Simulation summary

ZrSnO4 [Cmmm, No. 65] | HSE | calculated minimum direct band gap 3.89 eV